DFT (PBEsol) run on CaMgPt2Al2 (10-10) (No. 164), 15.2 Å slab (remark: doubtful) finished: density of electronic states g(E) within roughly 0.2 eV on either side of the Fermi level = 0.469 states/eV per atom
HSE06 hybrid DFT run on Co2CuAl3 (P4/mmm) (remark: doubtful: the cells may be in different spin or electronic states, so their differences needn't come from the stated change) finished: density of electronic states g(E) within roughly 0.2 eV on either side of the Fermi level = 0.257 states/eV per atom
DFT-LDA run on In2Te (No. 164) finished: density of electronic states g(E) within roughly 0.2 eV on either side of the Fermi level = 0.350 states/eV per atom, average electron speed at the Fermi level = 8.924 10⁵ m/s
r2SCAN meta-GGA run on Pt2AuCu (No. 166) finished: density of electronic states g(E) within roughly 0.2 eV on either side of the Fermi level = 0.477 states/eV per atom, average electron speed at the Fermi level = 7.300 10⁵ m/s
HSE06 hybrid DFT run on Ru2RhAl3 (No. 123) finished: density of electronic states g(E) within roughly 0.2 eV on either side of the Fermi level = 0.362 states/eV per atom
r2SCAN meta-GGA run on ScPd4Ga2Al (R-3m), (10-10) surface, 3.8 Å film finished: density of electronic states g(E) within roughly 0.2 eV on either side of the Fermi level = 0.477 states/eV per atom
HSE06 hybrid DFT run on Sr2InSn (No. 225) finished: density of electronic states g(E) within roughly 0.2 eV on either side of the Fermi level = 0.600 states/eV per atom, average electron speed at the Fermi level = 7.323 10⁵ m/s
HSE06 hybrid DFT run on Sc2SbTe (11-20) (No. 166), 8.2 Å slab finished: density of electronic states g(E) within roughly 0.2 eV on either side of the Fermi level = 0.578 states/eV per atom
r2SCAN+D3(BJ)-ATM run on ZrNbGa (100) (No. 129), 3.8 Å slab finished: density of electronic states g(E) within roughly 0.2 eV on either side of the Fermi level = 1.200 states/eV per atom
HSE06 hybrid DFT run on Ca2AlF8 (100) (No. 12), 8.8 Å slab finished: density of electronic states g(E) within roughly 0.2 eV on either side of the Fermi level = 0.493 states/eV per atom
r2SCAN+SOC run on BaZnSn2 (Cmcm), (001) surface, 4.7 Å film finished: density of electronic states g(E) within roughly 0.2 eV on either side of the Fermi level = 0.394 states/eV per atom
BEEF-vdW run on IrCo, (010) thin film, approximately 8 Å in thickness, {0001}-oriented with respect to the parent hexagonal axes finished: density of electronic states g(E) within roughly 0.2 eV on either side of the Fermi level = 1.386 states/eV per atom, spin polarisation of the electronic states near the Fermi level = -11.15 %, maximum site-projected spin moment = 1.543 Bohr magnetons
SG4 run on LaCuNiGe2 (100) (No. 119), 8.3 Å slab (remark: doubtful) finished: density of electronic states g(E) within roughly 0.2 eV on either side of the Fermi level = 0.718 states/eV per atom
r2SCAN+D3(BJ) run on PtPd2Cu (001) (No. 63), 7.6 Å slab (remark: doubtful) finished: density of electronic states g(E) within roughly 0.2 eV on either side of the Fermi level = 1.369 states/eV per atom
DFT (PBEsol) run on Co2Cu2Al (001) (No. 139), 21.3 Å slab finished: density of electronic states g(E) within roughly 0.2 eV on either side of the Fermi level = 1.105 states/eV per atom, spin polarisation of the electronic states near the Fermi level = -65.04 %, maximum site-projected spin moment = 0.777 Bohr magnetons, magnetocrystalline anisotropy per atom (positive favours an easy axis over an easy plane) = -0.110 meV/atom, areal magnetocrystalline anisotropy energy density of the film (easy axis positive) = -3.358 mJ/m², orbital moment m_orb of the most strongly magnetic element = 0.025 Bohr magnetons
HSE06 hybrid DFT run on HfTiMoCo (F-43m), (110) surface, 4.4 Å film finished: density of electronic states g(E) within roughly 0.2 eV on either side of the Fermi level = 0.975 states/eV per atom
r2SCAN meta-GGA run on Ta2Fe3Co, (10-10) thin film, about 12 Å thick, orientation given in the ordered crystal's axes, with ruthenium in place of the outermost iron finished: density of electronic states g(E) within roughly 0.2 eV on either side of the Fermi level = 1.045 states/eV per atom, spin polarisation of the electronic states near the Fermi level = -10.01 %, maximum site-projected spin moment = 2.549 Bohr magnetons
r2SCAN meta-GGA run on Y3ScAg2 (101) (No. 123), 10.2 Å slab finished: density of electronic states g(E) within roughly 0.2 eV on either side of the Fermi level = 1.064 states/eV per atom
optPBE-vdW run on Hf3Ti2In, (010) film, about 13 Å thick ({110} on the underlying tetragonal axes), with Zr for the outermost Ti finished: density of electronic states g(E) within roughly 0.2 eV on either side of the Fermi level = 1.228 states/eV per atom, spin polarisation of the electronic states near the Fermi level = 0.94 %, maximum site-projected spin moment = 0.083 Bohr magnetons
vdW-DF run on La5Cu4Zn (101) (No. 123), 7.1 Å slab (remark: doubtful) finished: density of electronic states g(E) within roughly 0.2 eV on either side of the Fermi level = 1.103 states/eV per atom
DFT-LDA run on CuAl5 (110) (No. 47), 9.0 Å slab (remark: doubtful) finished: density of electronic states g(E) within roughly 0.2 eV on either side of the Fermi level = 0.449 states/eV per atom
rVV10 run on Zr2TaGe2 (No. 127) finished: density of electronic states g(E) within roughly 0.2 eV on either side of the Fermi level = 0.428 states/eV per atom
r2SCAN+SOC run on YScPd (10-10) (No. 189), 12.2 Å slab finished: density of electronic states g(E) within roughly 0.2 eV on either side of the Fermi level = 1.174 states/eV per atom
SOGGA run on Ba5Mg (100) (No. 12), 20.5 Å slab finished: density of electronic states g(E) within roughly 0.2 eV on either side of the Fermi level = 1.656 states/eV per atom